Computed values

Q: What does PBE give for the (10-10) surface of RbMnBr3 in P63/mmc (19.8 Å film)?
A: The E_surf is 0.07 J/m2.

Task: estimate the PBEsol result for a (10-10)-oriented surface of Zr2TaC3 in P-3m1, No. 164 (8.4 Å film).
Answer: E_surf 3.65 J/m2

Task: estimate the PBEsol result for a (110)-oriented surface of chalcopyrite silver selenogallate (4.2 Å film).
Answer: E_surf 0.30 J/m2

Task: estimate the PBEsol result for the (11-20) surface of PbCdSeTe in R3m (8.5 Å film).
Answer: E_surf 0.30 J/m2

Task: estimate the PET-OMAD-S (machine-learned potential) result for the (100) surface of Mg4CdS5 in I-4m2 (6.0 Å film).
Answer: E_surf 0.60 J/m2

Q: What does PET-OMAD-S (machine-learned potential) give for a (10-10)-oriented surface of zinc germanium dinitride in R-3m, No. 166 (5.2 Å film)?
A: The E_surf is 1.42 J/m2.

Task: estimate the SevenNet-l3i5 (machine-learned potential) result for a (010)-oriented surface of titanium(IV) oxide-II in Pbcn, No. 60 (11.0 Å film).
Answer: E_surf 0.75 J/m2
Experimentally, TiO2 (rutile, P42/mnm) has a mean surface energy of 2.2 J/m² (calorimetry).

Q: What does LDA give for a (11-20)-oriented surface of GaAl7 in R-3m, No. 166 (6.9 Å film)?
A: The E_surf is 1.06 J/m2.

Task: estimate the PBE result for a (100)-oriented surface of RhCuAl4 in I422, No. 97 (9.0 Å film).
Answer: E_surf 1.46 J/m2

Task: estimate the SevenNet-l3i5 (machine-learned potential) result for a (10-10)-oriented surface of delta′-niobium(III) nitride (5.2 Å film).
Answer: E_surf 1.78 J/m2

Task: estimate the PBE result for a (11-20)-oriented surface of Ge2SbAuTe5 in P3m1, No. 156 (8.5 Å film).
Answer: E_surf 0.19 J/m2

Task: estimate the PBE result for a (100)-oriented surface of Ni2GeSi in Pmn21, No. 31 (10.2 Å film).
Answer: E_surf 1.57 J/m2